First-principles data

## GaSc3S2 [Immm, No. 71]
DFT-r2SCAN results
mean Bader effective charge QB of Sc: 1.60 e
mean Bader effective charge QB of Ga: -1.70 e
mean Bader effective charge QB of S: -1.55 e

## In2La2Si [Cmcm, No. 63]
DFT-r2SCAN results
mean Bader effective charge QB of La: 1.35 e
mean Bader effective charge QB of In: -0.66 e
mean Bader effective charge QB of Si: -1.38 e

## BiTaTi2 [P4/mmm, No. 123]
DFT-r2SCAN results
mean Bader effective charge QB of Ti: 0.88 e
mean Bader effective charge QB of Ta: -0.64 e
mean Bader effective charge QB of Bi: -1.13 e

## Rb4AuH2F [P2/m]
r2SCAN+rVV10 results
mean Bader effective charge QB of Rb: 0.80 e
mean Bader effective charge QB of Au: -0.78 e
mean Bader effective charge QB of H: -0.76 e
mean Bader effective charge QB of F: -0.89 e

## SrBa2SiO [P4/mmm, No. 123]
r2SCAN+rVV10 results
mean Bader effective charge QB of Ba: 1.20 e
mean Bader effective charge QB of Sr: 1.36 e
mean Bader effective charge QB of Si: -2.25 e
mean Bader effective charge QB of O: -1.51 e

## Zn2AgNi [R-3m, No. 166]
DFT-r2SCAN results
mean Bader effective charge QB of Ni: -0.19 e
mean Bader effective charge QB of Ag: -0.18 e
mean Bader effective charge QB of Zn: 0.18 e

## C10H10N2O2 [P2_1/c, No. 14]
r2SCAN+rVV10 results
mean Bader effective charge QB of C: 0.31 e
mean Bader effective charge QB of H: 0.20 e
mean Bader effective charge QB of O: -1.24 e
mean Bader effective charge QB of N: -1.30 e

## CaLa6Te8 [Fm-3m]
r2SCAN+rVV10 results
mean Bader effective charge QB of Ca: 1.45 e
mean Bader effective charge QB of La: 1.58 e
mean Bader effective charge QB of Te: -1.37 e